With HSE06-D3(BJ)//r²SCAN+rVV10, we obtain for the reaction O-H* + Hf(NMe2)4 → O-Hf(NMe2)3* + HNMe2 (Hf(NMe2)4 = tetrakis(dimethylamido)hafnium) at a full inhibitor layer of (dimethylamino)trimethylsilane (bound by SiMe3(NMe2) + H* → SiC3H9* + C2H7N; 3.3 per nm²), less one molecule per cell, on Si0.5Ge0.5(100), with OH on each dimer's Si and H on its Ge, on alternate sides of the row (1.22 nm² cell) (remark: not checked against measurements; one random arrangement of the alloy) a final-state energy with products adsorbed, relative to reactants at infinite separation of -1.18 eV and a reaction energy between isolated reactants and isolated products of -1.41 eV.
With rev-vdW-DF2//r²SCAN+rVV10, we obtain for the reaction [C2H6N]* + Ru(tmm)(CO)3 → [C2H6N]Ru(tmm)(CO)2* + CO (Ru(tmm)(CO)3 = tricarbonyl(trimethylenemethane)ruthenium) at a full inhibitor layer of (dimethylamino)trimethylsilane (bound by SiMe3(NMe2) → SiC3H9* + C2H6N*; 0.7 per nm²) on dried amorphous SiO2 surface exposing strained Si sites (free OH density 1.4 nm⁻²) (1.45 nm² cell) (remark: not checked against measurements; one patch of a glass that a learned potential made; the slab has a lower form) a final-state energy with products adsorbed, relative to reactants at infinite separation of 1.33 eV and a reaction energy between isolated reactants and isolated products of 1.49 eV.
With HSE06-D3(BJ)//r²SCAN+rVV10, we obtain for the reaction O-[C4H12NSi]* + MoCl5 → O-MoCl4* + [C4H12NSi]Cl at a full inhibitor layer of bis(dimethylamino)dimethylsilane (bound by SiMe2(NMe2)2 + H* → SiC4H12N* + C2H7N; 2.0 per nm²) on β-Si3N4(0001) with 6.0 OH and 6.0 NH per nm² (1.50 nm² cell) (remark: not checked against measurements; the slab has a lower form) a final-state energy with products adsorbed, relative to reactants at infinite separation of 0.12 eV.
With r²SCAN+rVV10, we obtain for the reaction RuO4 → RuO4* (between the inhibitors) at a full inhibitor layer of octylphosphonic acid (bound by OctPO3H2 → PC8H18O3* + ½ H2; 5.4 per nm²), less one molecule per cell, on pristine Cu(111) (1.48 nm² cell) (remark: not checked against measurements; the inhibitors move aside, over an unknown barrier; the reference layer relaxed to a lower form) a final-state energy with products adsorbed, relative to reactants at infinite separation of -2.77 eV.
With r²SCAN+rVV10, we obtain for the reaction MoH2(C5H5)* + H2 → MoH3* + CpH on Si(100)-(2×1), with one H on each dimer atom, carrying the product of Si-H* + MoCp2H2 → Si-MoH2(C5H5)* + CpH (1.18 nm² cell) (remark: not checked against measurements; the precursor's own reaction is doubtful) a final-state energy with products adsorbed, relative to reactants at infinite separation of 0.21 eV, a reaction energy between isolated reactants and isolated products of 3.08 eV and an energy required to desorb the gaseous product of 2.87 eV.
Calculations on the reaction Mo(PhEt)2 → Mo(PhEt)* + PhEt (Mo(PhEt)2 = bis(ethylbenzene)molybdenum) on a-InGaZnO4 with a surface OH coverage of 6.9 per nm² (1.16 nm² cell) with HSE06-D3(BJ)//r²SCAN+rVV10 (remark: not checked against measurements; one patch of a glass that a learned potential made; the slab has a lower form) yield a final-state energy with products adsorbed, relative to reactants at infinite separation of -0.57 eV, a reaction energy between isolated reactants and isolated products of 0.08 eV, a ΔE, separated reactants → separated products, annealed surface of -0.05 eV and an energy required to desorb the gaseous product of 0.66 eV.
Calculations on the reaction [C6H6N]* + HfCl4 → Cl* + [C6H6N]HfCl3 at a full inhibitor layer of aniline (bound by aniline + OH* → C6H6N* + H2O; 4.9 per nm²), less one molecule per cell, on hydroxylated wurtzite ZnO(0001) (5.6 bridging OH/nm²) (1.44 nm² cell) with HSE06-D3(BJ)//r²SCAN+rVV10 (remark: not checked against measurements; the polar slab has an unscreened field) yield a reaction energy between isolated reactants and isolated products of 0.47 eV.
Calculations on the reaction Ru(C5H5)* + H2 → RuH* + CpH on AlN(0001), with NH2 on three in four of the top Al atoms and NH3 on the rest, carrying the product of N-H* + RuCp2 → N-Ru(C5H5)* + CpH (1.00 nm² cell) with r²SCAN+rVV10 (remark: not checked against measurements; a structure isn't fully relaxed; the polar slab has an unscreened field; the reference surface relaxed to a lower form) yield a reaction energy between isolated reactants and isolated products of 3.30 eV and an energy required to desorb the gaseous product of 2.34 eV.